First-principles data

compound  system  functional  remark  result
MgO(100)-supported Mo_2 cluster (bare support)  most stable horizontal arrangement  r²SCAN+rVV10  -  closest Mo···Mo contact within the cluster 2.02 Å; shortest distance to a surface O atom 2.39 Å; overall charge state of the cluster from Bader charge analysis -0.07 e; Hirshfeld net spin population N↑ − N↓ of the cluster 0.0 Bohr magnetons; cluster–substrate binding energy excluding the relaxation of the detached cluster (positive = bound) 1.56 eV
porous low-k organosilicate glass (SiCOH) with two methyl groups per three Si atoms (simulated as Si27C18O45H54)  reaction Si-CH3 + HF → Si-F + CH4 of one molecule with one Si-CH3 bond, 3 typical bonds, averaged  rev-vdW-DF2 on r²SCAN+rVV10 geometries  barely checked against measurements; the glass is a bond-switching model; probably about 0.2 eV too low, to judge by coupled cluster on molecules  barrier height ΔE‡ relative to the infinitely separated molecule and glass 1.45 eV; transition-state energy above the molecule's lowest state beside the bond 1.81 eV
(101)-oriented α-cristobalite SiO2 with a single-silanol surface concentration of 4.9 × 10¹⁴ cm⁻²  Hf atom (in Cl3GaHHfO2; bonded to O and 3 Cl, and to O of the surface) of the adsorbed product of the step Ga-O-H* + HfCl4 → Ga-O-HfCl3* + HCl (earlier: GaMe3 binds at O-H and loses Me as CH4, then H2O replaces the grafted group's Me with OH, releasing CH4 (twice)), adsorption density 0.61 nm⁻²  r²SCAN+rVV10  the product may have lower forms  d_Hf-O 1.88 Å; smallest bonded Hf–Cl distance 2.33 Å; maximum Hf–Cl bond length 2.37 Å; adsorbate–surface Hf–O bond length 2.47 Å; height h above the top non-H atom of the adsorbate-free slab 2.0 Å
the reaction Me-amd* → CH3NC(CH2)NCH3* + H* on Si-terminated IrSi(011) (axes b < a < c)  Me-amd: N,N'-dimethylacetamidinate  harmonic transition-state theory on r²SCAN+rVV10//rev-vdW-DF2  the same calculation in rev-vdW-DF2 missed its lab check on barriers  log10 kf(200 °C) in s⁻¹ 1.2; log10 kf(300 °C) in s⁻¹ 3.2; log10 kf(400 °C) in s⁻¹ 4.6; log10 of the reverse rate coefficient in s⁻¹ per surface site at 300 °C, for unit coverages of the reacting species 7.2